GeYSbTe₄, two-dimensional (2D) nanosheet | r2SCAN (remark: doubtful) | electron affinity (EA): 3.56 eV
As₂Te₃, two-dimensional (2D) nanosheet, in-plane ε_xx = ε_yy = +1.6% | PBE0@PBE | electron affinity (EA): 3.91 eV
NiO₂, two-dimensional (2D) nanosheet, in-plane ε_xx = ε_yy = +3% | WC | electron affinity (EA): 6.93 eV
InCl, two-dimensional (2D) nanosheet, keeping the InBr lattice | PBE | electron affinity (EA): 2.59 eV
Mo₂Se₃Te, two-dimensional (2D) nanosheet | HSE06@PBE (remark: doubtful) | electron affinity (EA): 3.24 eV
Pt4SeS7, sheet, +1% biaxial strain in its plane | HSE06@PBE (remark: doubtful) | electron affinity (EA): 4.47 eV
Mg2Br3F, sheet | r2SCAN (remark: doubtful) | electron affinity (EA): 3.54 eV
SnSe, sheet, -2% biaxial strain in its plane | HSE03 (remark: doubtful: the k-points may have missed a band edge, or a crossing of bands) | electron affinity (EA): 3.11 eV
ZrHf₂Se₆, two-dimensional (2D) nanosheet | r2SCAN | electron affinity (EA): 5.03 eV
WTe₂, two-dimensional (2D) nanosheet, ε_xx = +3%, other strain components zero, x ∥ shortest lattice vector | HSE06@PBE | electron affinity (EA): 3.37 eV
SnSe₂, two-dimensional (2D) nanosheet | PBEsol | electron affinity (EA): 5.23 eV
BiSbSeTe2, sheet | LDA (remark: doubtful) | electron affinity (EA): 4.85 eV
ZnH₂O₂, two-dimensional (2D) nanosheet | PBEsol | electron affinity (EA): 1.52 eV
PbSnSe₂, two-dimensional (2D) nanosheet | LAK (remark: doubtful: it relaxed to a cell whose proportions differ from the given one's by over 8%) | electron affinity (EA): 2.53 eV
Si₂AsP, two-dimensional (2D) nanosheet, in-plane ε_xx = ε_yy = -2% | HSE06@PBE | electron affinity (EA): 3.42 eV
HfTiAs2Br2, sheet | LDA (remark: doubtful) | electron affinity (EA): 4.21 eV
PbZnCl₆, two-dimensional (2D) nanosheet | r2SCAN | electron affinity (EA): 6.19 eV
CrGaBr6, sheet | LDA | electron affinity (EA): 5.13 eV
MoSSe, two-dimensional (2D) nanosheet, in-plane ε_xx = ε_yy = +1% | rSCAN | electron affinity (EA): 4.41 eV
ZnBi2Te4, sheet, +3.6% biaxial strain in its plane | HSE06@PBE | electron affinity (EA): 4.61 eV
As₄Se₄BrClI₂, two-dimensional (2D) nanosheet, uniaxial Δa/a_0 = +2.25%, with a the shortest lattice vector | PBEsol (remark: doubtful: the k-points may have missed a band edge, or a crossing of bands) | electron affinity (EA): 4.23 eV
CdCl2, sheet, -1% biaxial strain in its plane | PW91 | electron affinity (EA): 4.16 eV
Sc₂Ge₂Se₅, two-dimensional (2D) nanosheet, in-plane ε_xx = ε_yy = -1% | HSE06 | electron affinity (EA): 4.42 eV
Mo₃WS₈, two-dimensional (2D) nanosheet | r2SCAN | electron affinity (EA): 4.31 eV
MoSe₂, two-dimensional (2D) nanosheet | rVV10 | electron affinity (EA): 4.06 eV
Sb₄S₃Te₃, two-dimensional (2D) nanosheet | PBE (remark: doubtful) | electron affinity (EA): 5.02 eV
GeSe, two-dimensional (2D) nanosheet, in-plane ε_xx = ε_yy = +1.5% | PBEsol | electron affinity (EA): 3.53 eV
GeBi₂Te₄, two-dimensional (2D) nanosheet, uniaxial Δa/a_0 = +1%, with a the shortest lattice vector | PBE0@PBE (remark: doubtful) | electron affinity (EA): 3.93 eV
Sn₃Se₅S, two-dimensional (2D) nanosheet | PBEsol (remark: doubtful) | electron affinity (EA): 5.37 eV
InS, two-dimensional (2D) nanosheet | PBE | electron affinity (EA): 4.65 eV
WMoSe2Te2, sheet | PBEsol | electron affinity (EA): 3.75 eV
TiZrP₂Cl₂, two-dimensional (2D) nanosheet, in-plane ε_xx = ε_yy = +2% | PBE (remark: doubtful) | electron affinity (EA): 5.60 eV